Computed values

MACE-MPA-0 (machine-learned potential) run on CaHf2Pt3 (space group P4/mmm) finished: elastic constant C44 = 33.81 GPa, Hill-averaged Poisson ratio = 0.333, speed of sound (longitudinal, polycrystalline) = 3.479 km s⁻¹, speed of sound (shear waves, polycrystal) = 1.740 km s⁻¹, θ_D^el = 214.2 K
PET-OMAD-S (machine-learned potential) run on BaMg2SbBi (space group P3m1, No. 156) finished: elastic constant C44 = 25.14 GPa, Hill-averaged Poisson ratio = 0.245, speed of sound (longitudinal, polycrystalline) = 3.504 km s⁻¹, speed of sound (shear waves, polycrystal) = 2.035 km s⁻¹, θ_D^el = 210.8 K
EAM (force field) run on CoPt8 (space group I4/mmm, No. 139) finished: elastic constant C44 = 92.54 GPa, Hill-averaged Poisson ratio = 0.382, speed of sound (longitudinal, polycrystalline) = 4.337 km s⁻¹, speed of sound (shear waves, polycrystal) = 1.894 km s⁻¹, θ_D^el = 260.8 K
PET-OMat-S (machine-learned potential) run on Mo7Ir (space group I4/mmm) finished: elastic constant C44 = 99.74 GPa, Hill-averaged Poisson ratio = 0.333, speed of sound (longitudinal, polycrystalline) = 5.754 km s⁻¹, speed of sound (shear waves, polycrystal) = 2.881 km s⁻¹, θ_D^el = 384.6 K
PET-OMAD-S (machine-learned potential) run on Ca2CdO3 (space group P-3m1, No. 164) finished: elastic constant C44 = 57.51 GPa, Hill-averaged Poisson ratio = 0.277, speed of sound (longitudinal, polycrystalline) = 6.335 km s⁻¹, speed of sound (shear waves, polycrystal) = 3.516 km s⁻¹, θ_D^el = 492.3 K
PET-OMat-S (machine-learned potential) run on Pd3Cu2In (space group P-6m2, No. 187) finished: elastic constant C44 = 44.92 GPa, Hill-averaged Poisson ratio = 0.362, speed of sound (longitudinal, polycrystalline) = 4.164 km s⁻¹, speed of sound (shear waves, polycrystal) = 1.936 km s⁻¹, θ_D^el = 260.0 K
PET-MAD-S 1.6 (machine-learned potential) run on BaPdHgIn (space group R3m, No. 160) finished: elastic constant C44 = 15.48 GPa, Hill-averaged Poisson ratio = 0.358, speed of sound (longitudinal, polycrystalline) = 2.903 km s⁻¹, speed of sound (shear waves, polycrystal) = 1.364 km s⁻¹, θ_D^el = 149.0 K
PET-OMAD-S (machine-learned potential) run on ordered Hg0.5Zn0.5S (space group I-42d, No. 122) finished: elastic constant C44 = 33.89 GPa, Hill-averaged Poisson ratio = 0.341, speed of sound (longitudinal, polycrystalline) = 3.984 km s⁻¹, speed of sound (shear waves, polycrystal) = 1.956 km s⁻¹, θ_D^el = 233.4 K